| Formula | Symmetry | System | Theory | Remark | Result | lab value |
|---|---|---|---|---|---|---|
| Sn<sub>4</sub>SiC<sub>3</sub> | P3m1 | - | MACE-MPA-0 (machine-learned potential) | - | volume 18 Å³ per atom | - |
| alpha-TiO | - | +2% biaxial strain parallel to (001) | DFT-PBE | - | density of states within about 0.2 eV of the Fermi level 0.339 states/eV per atom | - |
| Cr<sub>3</sub>Si | Pm-3n | -1.2% biaxial strain parallel to (111) | DFT-PBE | - | calculated band gap 0.0 eV | unstrained Cr3Si (A15, Pm-3n): band gap 0 eV (metallic, no gap) |
| NaBiTe<sub>2</sub> | P4/mmm | - | DFT-r2SCAN | doubtful | mean Fermi velocity 3.329 10⁵ m/s | - |
| fcc Co | - | - | DFT (LDA) | - | density 9.767 g/cm³; mean distance to the nearest neighbour 2.420 Å; lattice constant a 3.422 Å; mean distance from the Co site to its 12 nearest neighbours 2.420 Å | density 8.8 g/cm³ (fcc, 298 K), a = 3.552 Å (β, fcc, 298 K) |
| Hf<sub>2</sub>TiC<sub>3</sub> | Immm | - | PET-OMAD-S (machine-learned potential) | - | formation energy -0.9 eV per atom | - |
| ReSSe | R3m | - | PBE+D3(BJ) | - | volume 18 Å³ per atom | - |
| AlBiFe2O6 | R3 | - | MACE-MPA-0 (machine-learned potential) | - | lowest optical phonon at the zone centre (negative if imaginary) 105.1 cm⁻¹ | - |
| CsLiS<sub>2</sub> | P3m1 | - | DFT-PBE | - | density 2.723 g/cm³; mean distance to the nearest neighbour 2.677 Å; lattice constant a 4.871 Å; lattice constant c 24.21 Å; mean distance from the Cs site to its 6 nearest neighbours 3.425 Å | - |
| K<sub>2</sub>NaAlF<sub>6</sub> | Fm-3m | +2% biaxial strain parallel to (111) | DFT-r2SCAN | - | calculated band gap 8.0 eV | - |
| WMo<sub>3</sub>O<sub>12</sub> | Pm | +0.5% biaxial strain parallel to (001) | rVV10 | - | hole mass (harmonic mean over directions) 1.865 m_e; energy relative to the unstrained cell 0.498 meV/atom; mean in-plane stress, positive in tension 1.162 GPa | - |
| Fe<sub>2</sub>CoPt | Amm2 | - | MACE-MPA-0 (machine-learned potential) | - | volume 13 Å³ per atom | - |
| ZrV<sub>2</sub>SSe<sub>5</sub> | P3m1 | -3.6% biaxial strain parallel to (0001) | DFT-r2SCAN | - | net magnetic moment 0.2 μB per atom | - |
| TiPtNi<sub>2</sub>Si<sub>8</sub> | Cmmm | - | DFT-r2SCAN | doubtful: it includes the strain energy of another functional's geometry | formation energy -0.3 eV per atom | - |
| diamond-cubic Ge | - | - | DFT-PBEsol | - | density of states within about 0.2 eV of the Fermi level 0.018 states/eV per atom; shear modulus (Hill average) 47.99 GPa; Young's modulus (Hill average) 116.5 GPa; elastic constant C11 115.1 GPa; elastic constant C12 44.12 GPa; elastic constant C44 58.74 GPa | shear modulus 54.6 GPa, Young's modulus 132 GPa, C11 126 GPa (cubic, single crystal), C12 48.3 GPa (single crystal, 298 K, adiabatic), C44 67 GPa (single crystal, 293 K, ultrasonic) |
| Na2SnWO6 | R-3 | +1.5% biaxial strain in the (0001) plane, other dimensions held | DFT-PBEsol | - | energy relative to the unstrained cell 4.967 meV/atom; mean in-plane stress, positive in tension 4.733 GPa | - |